Calculated properties

crystal & symmetry & system & method & result & measured \\
\hline
Ga1 S6 Ti2 Tl1 & Pmm2 & +0.8% biaxial strain in the (001) plane & DFT-LDA & volume 22 Å³ per atom & - \\
SiO2 & P6222 & +1.2% biaxial strain in the (0001) plane & r2SCAN meta-GGA & mean electron effective mass 0.52 electron masses & SiO2 (amorphous): electron mass 0.5 m_e (film, tunnelling effective mass, thermally grown thin oxide, Fowler-Nordheim tunnelling) \\
Ag1 Li1 O6 Ta2 & Cmmm & at 2 GPa & GGA-PBE & lattice constant a 7.750 Å; lattice constant b 7.792 Å; lattice constant c 3.965 Å; density 7.945 g/cm³; mean distance to the nearest neighbour 2.087 Å; shortest distance from Ta to its first shell of neighbours 1.982 Å & - \\
Cr1 Te2 & - & atomically thin sheet & GGA-PBEsol & net magnetic moment 0.8 μB per atom & - \\